Computed values

Task: estimate the PET-OMat-S (machine-learned potential) result for CoNiAl2 in P4/mmm.
Answer: ΔEf -0.62 eV/atom

Q: What does MACE-MPA-0 (machine-learned potential) give for Ta3Mo5 in Pmmm?
A: The ΔEf is -0.11 eV/atom.

Q: What does AM05 give for Cu2GaScO4 in P-3m1?
A: The ΔEf is -1.87 eV/atom.

Task: estimate the PET-OMat-S (machine-learned potential) result for SrIn2Al2 in Imm2.
Answer: ΔEf -0.23 eV/atom

Q: What does LAK give for Fe2NF in R-3m (remark: doubtful: it includes the strain energy of another functional's geometry)?
A: The ΔEf is -0.46 eV/atom.

Task: estimate the DFT (PBEsol) result for LiFeS2O8 in C2/m.
Answer: ΔEf -1.56 eV/atom

Task: estimate the PET-OMAD-S (machine-learned potential) result for LaSc3N4 in Cmmm (P-1 order).
Answer: ΔEf -1.66 eV/atom

Q: What does LAK give for 2H-SiC in P63mc (remark: doubtful: it includes the strain energy of another functional's geometry)?
A: The ΔEf is -0.30 eV/atom.
In the lab, SiC (phase not stated) shows a formation enthalpy of -66.2 kJ/mol (298 K).

Q: What does SevenNet-0 (machine-learned potential) give for KScHf2O6 in Amm2?
A: The ΔEf is -3.16 eV/atom.

Task: estimate the PBE+U result for BaCo3Ir4O12 in Im-3.
Answer: ΔEf -1.36 eV/atom

Q: What does LAK give for TaNb2TiN4 in R3m (remark: doubtful: it includes the strain energy of another functional's geometry)?
A: The ΔEf is -1.20 eV/atom.

Task: estimate the rSCAN result for CdGe2Te3 in P-3m1 (remark: doubtful: it includes the strain energy of another functional's geometry).
Answer: ΔEf -0.12 eV/atom

Task: estimate the DFT (PBEsol) result for CsTiBr3 in P63/mmc.
Answer: ΔEf -1.57 eV/atom

Q: What does BLYP give for W3Mo3Co7 in R3m (remark: doubtful: it includes the strain energy of another functional's geometry)?
A: The ΔEf is 0.09 eV/atom.

Q: What does MACE-MPA-0 (machine-learned potential) give for B4Al2N5P in P3m1?
A: The ΔEf is -0.68 eV/atom.

Task: estimate the PET-OMAD-S (machine-learned potential) result for HfTi3Si4 in Pmmn.
Answer: ΔEf -0.60 eV/atom